DFT results

When the surface reaction NH₃_ads → NH₂_ads + H_ads on Ir(111) with 2.9 × 10¹⁴ cm⁻² of preadsorbed PF₃ (1.03 nm² of surface per periodic cell) is calculated with harmonic transition-state theory on rev-vdW-DF2 (remark: this method missed its lab check on clean surfaces' barriers), the log10 of the forward rate constant in s⁻¹ (200 °C) is 0.3, the log10 of the forward rate constant in s⁻¹ (300 °C) is 2.4, the log10 of the forward rate constant in s⁻¹ (400 °C) is 3.9 and the log10 of the backward rate constant in s⁻¹ (300 °C, per site at unit coverages) is 5.8.
We ran harmonic transition-state theory on rev-vdW-DF2 on the reaction Rh(EtCp)(cod)* → Rh(cyclo[CCH2CH2CHCHCH2CH2CH])(EtCp)* + H* on Rh(211) precovered with 11.2 H per nm² (1.78 nm² cell, cod: 1,5-cyclooctadiene) (remark: this method missed its lab check on clean surfaces' barriers; an adsorbate's ring lies on the surface, and has nearly left its metal; the barrier may be too high, as the path starts above the reactants' lowest state; may be too fast, as any rise to the separated fragments isn't counted) and found that its log10 of the forward rate constant in s⁻¹ (200 °C) is 6.4, its log10 of the forward rate constant in s⁻¹ (300 °C) is 7.5 and its log10 of the forward rate constant in s⁻¹ (400 °C) is 8.3.
When Ru(CO)₅* → Ru(CO)₄* + CO* on Ru(0001) precovered with 7.5 H atoms/nm² (1.59 nm² of surface per periodic cell) is calculated with harmonic transition-state theory on rev-vdW-DF2 (remark: this method missed its lab check on clean surfaces' barriers; a ligand is bound by another atom than usual; it may split as it lands; may be too fast, as any rise to the separated fragments isn't counted), the log10 of the forward rate constant in s⁻¹ (200 °C) is 10.7, the log10 of the forward rate constant in s⁻¹ (300 °C) is 11.1 and the log10 of the forward rate constant in s⁻¹ (400 °C) is 11.3.